{"compound": "GeSi2C3", "space_group": "P3m1", "system": "neutral Ge vacancy, 24-atom cell, from the pure elements", "method": "PET-OMat-S (machine-learned potential)", "ΔE_f [eV]": 6.0}
{"compound": "digold trioxide", "space_group": "Fdd2, #43", "system": "(010) surface, 12.8 Å thin film", "method": "DFT (PBEsol)", "conduction band minimum below the vacuum level [eV]": 6.3}
{"compound": "AlBNP", "space_group": "Cm, #8", "system": "(010) surface, 4.6 Å thin film", "method": "r2SCAN meta-GGA", "work function [eV]": 4.4}
{"compound": "2H-carborundum", "space_group": "P63mc, #186", "system": "(10-10) surface, slab thickness 5.3 Å, H-passivated", "method": "DFT (PBE)", "remark": "doubtful: it includes the strain energy of another functional's geometry", "surface formation energy with respect to the bulk and H2 molecules [J/m²]": -0.030}